TiNiGe2 [Pmn21], (100) surface, 5.8 Å film | DFT (LDA) | workfunction: 4.72 eV
tetragonal In3P2Sb(100) surface [#119], film thickness 10.8 Å | DFT (PBEsol) | IP: 4.68 eV
rhombohedral Ag(0001) surface [#166], film thickness 21.0 Å | PBE+D3 | workfunction: 4.44 eV [experiment: Ag (phase not stated): work function = 4.26 eV (relatively uncertain value, photoemission)]
monoclinic titanium vanadium oxide (TiVO4) [#7] | HSEsol | net spin moment: 0.17 μB per atom
beta-RuP4 [P-1], neutral P vacancy (site 6 of 6), 30-atom cell, P-rich | PW91 (remark: doubtful: it includes the strain energy of another functional's geometry) | defect formation enthalpy ΔH_f: 3.32 eV
monoclinic W3MoSe4Te3S [#6] | PET-OMat-S+D3(BJ) (machine-learned potential) | volume: 21.4 Å³/atom
hexagonal Ni-Cu-Ag-In compound Ni6CuAg2In3 [#187] | PET-OMat-S (machine-learned potential) | c44: 34.89 GPa | highest phonon frequency at q = 0 for the cell used in the calculation: 272.5 cm⁻¹ | enthalpy of mixing ΔH_mix from the P-6m2 end members Ni2AgIn and Ni2CuIn: -2.107 meV per atom | Hill-averaged Poisson ratio: 0.352 | longitudinal wave velocity of the polycrystalline aggregate: 4.325 km/s | shear sound speed (polycrystalline): 2.064 km/s
trigonal Hg4Zn4S7Se [#156], substitutional bismuth on the sulfur site (site 4 of 7), x_Bi = 4.76% | DFT (PBE) | a-axis length: 4.052 Å | cell parameter along the c axis: 27.28 Å | ⟨d⟩ from the doped site to its 4 NNs: 2.782 Å | ΔV/V (per-atom volumes): 1.735 %
monoclinic Bi3SbTe6 [#8] | HSE06+D3(BJ) | calculated E_g: 0.44 eV
tetragonal iridium cobalt cadmium silicide (IrCoCdSi) [#99], (110) face, film thickness 4.0 Å | DFT (r2SCAN) (remark: doubtful: it includes the strain energy of another functional's geometry) | surface energy per unit area: 1.56 J/m^2
orthorhombic magnesium cadmium zinc oxide (Mg2CdZnO4) [#25], neutral missing oxygen atom (site 2 of 4), supercell size: 32 atoms | DFT (r2SCAN) | average outward displacement of the defect's nearest neighbors: -0.020 Å | maximum change in position of a host atom: 0.356 Å
tetragonal Au-Cu compound Au3Cu(110) surface [#123], film thickness 6.1 Å | DFT (PBEsol) | density of states within about 0.2 eV of the Fermi energy: 0.358 states/eV per atom
monoclinic indium gallium arsenide (In2Ga3As5) [#8], neutral antisite indium on the gallium sublattice (site 3 of 3), 40-atom cell, μ_i = μ_i(pure element) | DFT (PBEsol) | defect formation enthalpy ΔH_f: 0.23 eV
hexagonal GaTe [#194], atomically thin sheet, number of layers: 1 | PET-OMat-S (machine-learned potential) (remark: doubtful: it includes the strain energy of another functional's geometry) | formation energy from the elements: -0.36 eV per atom
wurtzite CdO(11-20) surface, film thickness 7.3 Å | r2SCAN+D4 (remark: doubtful: it includes the strain energy of another functional's geometry) | surface energy per unit area: 1.06 J/m^2 [experiment: CdO (Fm-3m): mean surface energy = 0.5 J/m² (rough surface enthalpy from heat of dissolution of powder, heat of solution calorimetry)]
tetragonal Ga2AlPAs2(100) surface [#119], film thickness 5.9 Å | DFT (PBE) | IP: 5.12 eV